Within PBEsol, V4Fe4Co (I4/mmm) (remark: doubtful: it relaxed to a cell whose proportions differ from the given one's by over 8%) is found to have a density of states within about 0.2 eV of the Fermi level of 0.847 states/eV per atom, a spin polarisation near the Fermi level of -28.14 % and a largest spin moment on one atom of 0.525 μB.
NbVPd10 (C2/m) was studied in PBEsol, where its energy of formation equals -0.29 eV per atom.
RbNa2Bi (Pmmn) was studied in WC (remark: without LO-TO splitting), where its top optical phonon equals 178 cm⁻¹.
Within r²SCAN, Fe5Co5PtNi (Imm2) (+1% biaxial strain in the (001) plane) is found to have a net moment of 2.07 μB per atom.
NiZnC6N6 (Fm-3m) was studied in MACE-MPA-0 (machine-learned potential), where its longitudinal speed of sound in a polycrystal equals 6.756 km/s, its transverse speed of sound in a polycrystal equals 2.747 km/s and its elastic Debye temperature equals 343.2 K.
Within LDA, ordered Mg0.5Zn0.5Pd (Fm-3m) is found to have an energy of formation of -0.68 eV per atom.
CaBi2Ta2O9 (I4/mmm) was studied in r²SCAN, where its density equals 8.584 g/cm³, its mean distance to the nearest neighbour equals 2.099 Å, its lattice constant a equals 3.890 Å, its lattice constant c equals 24.64 Å and its mean distance from the Ca site to its 12 nearest neighbours equals 2.701 Å.
Within r²SCAN, KBi2NbO6 (R3) is found to have a volume of 15.9 Å³ per atom.
CoIr3 (Pm-3m) was studied in OFR2, where its volume equals 13.2 Å³ per atom.
beta-Zr was studied in HSE06, where its density of states within about 0.2 eV of the Fermi level equals 1.542 states/eV per atom and its mean Fermi velocity equals 4.672 10⁵ m/s.
L10 AuCu (P4/mmm) was studied in optB88-vdW, where its density of states within about 0.2 eV of the Fermi level equals 0.309 states/eV per atom and its mean Fermi velocity equals 11.08 10⁵ m/s.
Tl2MnSnTe4 (I-42m) was studied in SOGGA (remark: doubtful: it includes the strain energy of another functional's geometry), where its energy of formation equals -0.12 eV per atom.